DFT results

Crystal & Case & Functional & Remark & Result \\
\hline
the second intermediate in the aqueous cleavage of the Si-O bond of SiF3-OHf(OH)3 (a cluster model of a silicate of Hf) by acid hydrolysis with H3O⁺ & 3 further explicit waters, etchant at 1 mol/L, associative path; at this point: adduct & ωB97M-V/SMD//B3LYP-D4 & - & Si-O WBO (bond to leaving group) 0.50; IAO charge on the central Si atom 2.03 e; IAO charge on the leaving O -0.83 e \\
the second intermediate in the aqueous cleavage of the Si-O bond of Si(NH2)2(OH)-OSiH3 (a cluster model of silicon oxynitride) by two HF & 3 further explicit waters, etchant at 1 mol/L, its parts already together, associative path; at this point: adduct & ωB97M-V/SMD//B3LYP-D4 & - & Si-O WBO (bond to leaving group) 0.70; IAO charge on the central Si atom 1.91 e; IAO charge on the leaving O -1.02 e; WBI of the newly formed Si–F bond 0.59 \\
transition state 3 of H3O⁺-promoted hydrolytic cleavage of the Si-O bond in the SiO2 model cluster SiF3-OSi(OH)3, aqueous & 1 further explicit water, etchant at 1 mol/L, associative path; at this point: Si-O breaks & ωB97M-V/SMD//B3LYP-D4 & - & Si-O WBO (bond to leaving group) 0.26; IAO charge on the central Si atom 2.08 e; IAO charge on the leaving O -0.84 e \\
second transition state in the aqueous cleavage of the Si-O bond of SiF-O at a corner of the prism Si6O9, on the edge between its two triangles, whose other corners bear H (a cluster model of SiO2) by HF & 3 further explicit waters, etchant at 1 mol/L, associative path; at this point: Si-O forms & ωB97M-V/SMD//B3LYP-D4 & - & Si-O WBO (bond to leaving group) 0.64; IAO charge on the central Si atom 1.95 e; IAO charge on the leaving O -1.01 e; WBI(Si–O, forming) 0.05 \\
first intermediate in the aqueous cleavage of the Si-O bond of Si(CH2CH2CF3)(OH)2-OSiH3 (a cluster model of a low-k film or a silane's monolayer) by HF & 3 further explicit waters, etchant at 1 mol/L, associative path; at this point: adduct & ωB97M-V/SMD//B3LYP-D4 & - & Si-O WBO (bond to leaving group) 0.47; IAO charge on the central Si atom 1.82 e; IAO charge on the leaving O -0.99 e; WBI of the newly formed Si–F bond 0.46 \\
second transition state in the aqueous cleavage of the Si-O bond of Si-OH at a bridgehead of the cage Si(OSiH2O)3SiH (a cluster model of SiO2) by water & 3 further explicit waters, in pure water, associative path; at this point: 2 H transfers & ωB97M-V/SMD//B3LYP-D4 & - & Si-O WBO (bond to leaving group) 0.68; IAO charge on the central Si atom 1.85 e; IAO charge on the leaving O -0.87 e \\
the second transition state in the aqueous cleavage of the Si-O bond of Si(C(CH3)3)(OH)2-OSiH3 (a cluster model of a low-k film or a silane's monolayer) by water (helped by H3PO4) & 3 further explicit waters, etchant at 1 mol/L, associative path; at this point: Si-O breaks and H transfer & ωB97M-V/SMD//B3LYP-D4 & a structure keeps a stray imaginary mode & Si-O WBO (bond to leaving group) 0.31; IAO charge on the central Si atom 1.74 e; IAO charge on the leaving O -0.83 e \\
intermediate minimum on the reaction profile for Si–O scission by OH⁻ in the water-solvated SiO2 model cluster Si(OH)F2-OSiH3 & no further explicit waters, etchant at 1 mol/L, associative path; at this point: adduct & ωB97M-V/SMD//B3LYP-D4 & - & Si-O WBO (bond to leaving group) 0.65; IAO charge on the central Si atom 1.95 e; IAO charge on the leaving O -1.03 e \\
fourth transition state in the aqueous cleavage of the Si-O bond of Si(OSiH3)2F-OSiH3 (a cluster model of SiO2) by water (helped by F⁻) & 3 further explicit waters, etchant at 1 mol/L, associative path; at this point: Si-O breaks & ωB97M-V/SMD//B3LYP-D4 & - & Si-O WBO (bond to leaving group) 0.24; IAO charge on the central Si atom 1.93 e; IAO charge on the leaving O -0.88 e \\
second activated complex formed as water breaks the Si–O bond of Si(OH)3-OSi(OH)2F (a cluster mimicking SiO2) with the help of H3PO4 in an aqueous medium & 3 further explicit waters, etchant at 1 mol/L, associative path; at this point: Si-O breaks and 2 H transfers & ωB97M-V/SMD//B3LYP-D4 & - & Si-O WBO (bond to leaving group) 0.38; IAO charge on the central Si atom 1.88 e; IAO charge on the leaving O -0.94 e \\
first intermediate in the aqueous cleavage of the Si-O bond of Si(OH)3-OB(OH)2 (a cluster model of borosilicate glass) by H3PO4 with H3O⁺ & 3 further explicit waters, etchant at 1 mol/L, its parts already together, associative path; at this point: adduct & ωB97M-V/SMD//B3LYP-D4 & - & Si-O WBO (bond to leaving group) 0.56; IAO charge on the central Si atom 1.89 e; IAO charge on the leaving O -0.87 e \\
the intermediate in the aqueous cleavage of the Si-O bond of Si(CH2CH2CF3)(OH)2-OSiH3 (a cluster model of a low-k film or a silane's monolayer) by OH⁻ & 3 further explicit waters, etchant at 1 mol/L, associative path; at this point: adduct & ωB97M-V/SMD//B3LYP-D4 & - & Si-O WBO (bond to leaving group) 0.48; IAO charge on the central Si atom 1.77 e; IAO charge on the leaving O -1.02 e \\
second transition state in the aqueous cleavage of the Si-O bond of Si(OH)3-OSi(NH2)3 (a cluster model of silicon oxynitride) by OH⁻ & 3 further explicit waters, etchant at 1 mol/L, associative path; at this point: Si-O breaks & ωB97M-V/SMD//B3LYP-D4 & - & Si-O WBO (bond to leaving group) 0.25; IAO charge on the central Si atom 1.88 e; IAO charge on the leaving O -1.05 e \\
first transition state in the aqueous cleavage of the Si-O bond of SiF3-OZr(OH)3 (a cluster model of a silicate of Zr) by H3PO4 & 3 further explicit waters, etchant at 1 mol/L, associative path; at this point: Si-O forms & ωB97M-V/SMD//B3LYP-D4 & - & Si-O WBO (bond to leaving group) 0.89; IAO charge on the central Si atom 2.06 e; IAO charge on the leaving O -0.97 e; WBI(Si–O, forming) 0.13 \\
reaction intermediate of Si–O bond hydrolysis by water in Si(OSiH3)(OH)2-OSiH3, a molecular cluster representing SiO2, in aqueous solution & 1 further explicit water, in pure water, associative path; at this point: adduct & ωB97M-V/SMD//B3LYP-D4 & - & Si-O WBO (bond to leaving group) 0.30; IAO charge on the central Si atom 1.89 e; IAO charge on the leaving O -0.84 e \\
first intermediate in the aqueous cleavage of the Si-O bond of SiF3-OAl(OH)2(H2O) (a cluster model of a silicate of Al) by acid hydrolysis with H3O⁺ & 3 further explicit waters, etchant at 1 mol/L, associative path; at this point: adduct & ωB97M-V/SMD//B3LYP-D4 & - & Si-O WBO (bond to leaving group) 0.78; IAO charge on the central Si atom 1.98 e; IAO charge on the leaving O -1.09 e \\
first intermediate in the aqueous cleavage of the Si-O bond of SiF3-OAl(OH)3⁻ (a cluster model of a silicate of Al) by HF & 3 further explicit waters, etchant at 1 mol/L, associative path; at this point: adduct & ωB97M-V/SMD//B3LYP-D4 & - & Si-O WBO (bond to leaving group) 0.78; IAO charge on the central Si atom 2.03 e; IAO charge on the leaving O -1.08 e \\
intermediate in the aqueous cleavage of the Si-O bond of SiF-O at a bridgehead of the cage Si(OSiH2O)3SiH (a cluster model of SiO2) by F⁻ & 3 further explicit waters, etchant at 1 mol/L, associative path; at this point: adduct & ωB97M-V/SMD//B3LYP-D4 & - & Si-O WBO (bond to leaving group) 0.53; IAO charge on the central Si atom 1.94 e; IAO charge on the leaving O -1.01 e \\
first transition state in the aqueous cleavage of the Si-O bond of Si(OH)3-OPO(OH)2 (a cluster model of phosphosilicate glass) by F⁻ with NH4⁺ & 3 further explicit waters, etchant at 1 mol/L, its parts already together, associative path; at this point: Si-F forms & ωB97M-V/SMD//B3LYP-D4 & - & Si-O WBO (bond to leaving group) 0.64; IAO charge on the central Si atom 1.93 e; IAO charge on the leaving O -0.97 e; WBI(Si–F, forming) 0.21 \\
the first transition state in the aqueous cleavage of the Si-O bond of Si(C2H5)(CH3)2-OSiH3 (a cluster model of a silylated oxide or low-k film) by F⁻ & 3 further explicit waters, etchant at 1 mol/L, associative path; at this point: Si-F forms & ωB97M-V/SMD//B3LYP-D4 & - & Si-O WBO (bond to leaving group) 0.55; IAO charge on the central Si atom 1.52 e; IAO charge on the leaving O -1.01 e; WBI(Si–F, forming) 0.17 \\
first saddle point on the aqueous acid-hydrolysis path with H3O⁺ for Si-O bond cleavage in the SiO2 model cluster SiF3-OSiH3 & 2 further explicit waters, etchant at 1 mol/L, associative path; at this point: Si-O forms & ωB97M-V/SMD//B3LYP-D4 & the vibrations don't confirm a saddle & Si-O WBO (bond to leaving group) 0.79; IAO charge on the central Si atom 2.09 e; IAO charge on the leaving O -1.02 e; WBI(Si–O, forming) 0.18 \\
second intermediate in the aqueous cleavage of the Si-O bond of SiF3-OAl(OH)3⁻ (a cluster model of a silicate of Al) by F⁻ & 3 further explicit waters, etchant at 1 mol/L, associative path; at this point: adduct & ωB97M-V/SMD//B3LYP-D4 & continuum solvation is poor at so high a charge & Si-O WBO (bond to leaving group) 0.64; IAO charge on the central Si atom 1.96 e; IAO charge on the leaving O -1.08 e \\
the first transition state in the aqueous cleavage of the Si-O bond of SiH(GeH3)2-OH (a cluster model of SiGe) by HF & 3 further explicit waters, etchant at 1 mol/L, associative path; at this point: Si-F forms and 2 H transfers & ωB97M-V/SMD//B3LYP-D4 & - & Si-O WBO (bond to leaving group) 0.56; IAO charge on the central Si atom 0.80 e; IAO charge on the leaving O -0.91 e; WBI(Si–F, forming) 0.28 \\
second intermediate in the aqueous cleavage of the Si-O bond of Si(OH)3-OB(OH)3⁻ (a cluster model of borosilicate glass) by HF2⁻ with NH4⁺ & 3 further explicit waters, etchant at 1 mol/L, its parts already together, associative path; at this point: adduct & ωB97M-V/SMD//B3LYP-D4 & - & Si-O WBO (bond to leaving group) 0.31; IAO charge on the central Si atom 1.91 e; IAO charge on the leaving O -0.73 e; WBI of the newly formed Si–F bond 0.52 \\
first transition state in the aqueous cleavage of the Si-O bond of Si(CH3)(OH)2-OSiH3 (a cluster model of a low-k organosilicate) by F⁻ & 4 further explicit waters, etchant at 1 mol/L, associative path; at this point: Si-F forms & ωB97M-V/SMD//B3LYP-D4 & - & Si-O WBO (bond to leaving group) 0.63; IAO charge on the central Si atom 1.80 e; IAO charge on the leaving O -1.03 e; WBI(Si–F, forming) 0.24 \\
the third intermediate in the aqueous cleavage of the Si-O bond of Si(OSiH3)2F-OSiH3 (a cluster model of SiO2) by HF with H3O⁺ & 3 further explicit waters, etchant at 1 mol/L, its parts already together, associative path; at this point: adduct & ωB97M-V/SMD//B3LYP-D4 & - & Si-O WBO (bond to leaving group) 0.37; IAO charge on the central Si atom 1.97 e; IAO charge on the leaving O -0.83 e \\
the second transition state in the aqueous cleavage of the Si-O bond of Si(CH3)2(OH)-OSiH3 (a cluster model of a low-k organosilicate) by water (helped by NH3) & 3 further explicit waters, etchant at 1 mol/L, associative path; at this point: Si-O breaks & ωB97M-V/SMD//B3LYP-D4 & - & Si-O WBO (bond to leaving group) 0.26; IAO charge on the central Si atom 1.67 e; IAO charge on the leaving O -1.04 e \\
second transition state of Si-O bond breaking during aqueous etching of SiO2 with HF (modeled by the Si(OH)2F-OSi(OH)3 cluster) & no further explicit waters, etchant at 1 mol/L, associative path; at this point: Si-O breaks and H transfer & ωB97M-V/SMD//B3LYP-D4 & - & Si-O WBO (bond to leaving group) 0.39; IAO charge on the central Si atom 2.02 e; IAO charge on the leaving O -0.97 e \\
the second transition state in the aqueous cleavage of the Si-O bond of Si(OH)-O at a corner of the cube Si8O12, whose other corners bear H (a cluster model of SiO2) by HF with H3O⁺ & 3 further explicit waters, etchant at 1 mol/L, its parts already together, associative path; at this point: Si-O breaks and H transfer & ωB97M-V/SMD//B3LYP-D4 & - & Si-O WBO (bond to leaving group) 0.41; IAO charge on the central Si atom 1.92 e; IAO charge on the leaving O -0.92 e \\
third transition state in the aqueous cleavage of the Si-O bond of SiF3-OGa(OH)2(H2O) (a cluster model of a silicate of Ga) by acid hydrolysis with H3O⁺ & 3 further explicit waters, etchant at 1 mol/L, associative path; at this point: 2 H transfers & ωB97M-V/SMD//B3LYP-D4 & - & Si-O WBO (bond to leaving group) 0.70; IAO charge on the central Si atom 1.99 e; IAO charge on the leaving O -0.95 e \\
second transition state in the aqueous cleavage of the Si-O bond of Si(OH)-O at a corner of the cube Si8O12, whose other corners bear H (a cluster model of SiO2) by water (helped by H3PO4) & 3 further explicit waters, etchant at 1 mol/L, associative path; at this point: Si-O breaks and H transfer & ωB97M-V/SMD//B3LYP-D4 & - & Si-O WBO (bond to leaving group) 0.31; IAO charge on the central Si atom 1.89 e; IAO charge on the leaving O -0.93 e \\
third intermediate in the aqueous cleavage of the Si-O bond of SiF3-OGa(OH)2(H2O) (a cluster model of a silicate of Ga) by H3PO4 & 3 further explicit waters, etchant at 1 mol/L, associative path; at this point: adduct & ωB97M-V/SMD//B3LYP-D4 & - & Si-O WBO (bond to leaving group) 0.47; IAO charge on the central Si atom 1.96 e; IAO charge on the leaving O -0.81 e \\